An O atom (bonded to 1 In, 1 Ga and 1 Zn; 3.18 Å from the defect) at an O vacancy holding one H (charge +1; as H on metal; the missing O was bonded to 2 In and 1 Ga; nearest metals Ga at 1.8 Å, In at 2.3 Å, In at 2.4 Å, Ga at 3.3 Å and In at 3.4 Å) in amorphous InGaZnO4 of low density (5.24 g/cm³) was studied in HSE06 on r²SCAN geometries (remark: such values missed their lab check; a learned potential made the glass), where its quadrupole coupling C_Q of ¹⁷O equals 5.27 MHz.